Ba2SrTi3O9 (Cmmm), -0.8% uniaxial deformation along [100] by DFT (PBEsol) (remark: doubtful) -> directionally averaged hole effective mass (harmonic mean) 1.112 m₀
K2ClBr (R-3m), +1% biaxial strain in the (0001) plane by DFT (r2SCAN) (remark: doubtful) -> directionally averaged hole effective mass (harmonic mean) 1.864 m₀
Rb2AgInF6 (Fm-3m) by DFT (r2SCAN) (remark: doubtful) -> directionally averaged hole effective mass (harmonic mean) 2.048 m₀
cerussite (PbCO3) by DFT (PBE) (remark: doubtful) -> directionally averaged hole effective mass (harmonic mean) 3.120 m₀
ordered Mg0.25Zn0.75O (P3m1), under biaxial strain of -0.5% in the (10-10) plane by DFT (PBEsol) -> directionally averaged hole effective mass (harmonic mean) 0.685 m₀, strain energy per atom 0.399 meV per atom, mean in-plane stress (negative in compression) -0.902 GPa
AgScF4 (R-3m), same cell size and shape as NaScF4 by DFT (PBE) (remark: doubtful) -> directionally averaged hole effective mass (harmonic mean) 3.487 m₀
ordered Sn0.5Ge2.5N4 (I-4) by DFT (PBE) (remark: doubtful) -> directionally averaged hole effective mass (harmonic mean) 1.609 m₀
ordered PbZr0.5Hf0.5O3 (Pmm2), under biaxial strain of +1% in the (001) plane by rSCAN (remark: doubtful) -> directionally averaged hole effective mass (harmonic mean) 0.623 m₀
MgCd3S2Se2 (Amm2), +2.4% biaxial strain in the (010) plane, other dimensions held by DFT (PBEsol) -> directionally averaged hole effective mass (harmonic mean) 0.278 m₀, strain energy per atom 10.36 meV per atom, mean in-plane stress (negative in compression) 2.738 GPa
tetragonal perovskite PbTiO3 by AM05 -> directionally averaged hole effective mass (harmonic mean) 0.457 m₀
Cs3Cl2Br (P-6m2) by PBE+D3(BJ) -> directionally averaged hole effective mass (harmonic mean) 4.044 m₀, Hill shear modulus 5.14 GPa, isotropic Young's modulus in the Voigt–Reuss–Hill (VRH) scheme 13.75 GPa, elastic stiffness constant C11 17.06 GPa, elastic stiffness constant C12 12.13 GPa
willemite-II Si3N4 (I-43d), under biaxial strain of +1% in the (001) plane by GFN1-xTB (tight binding) (remark: doubtful) -> directionally averaged hole effective mass (harmonic mean) 2.439 m₀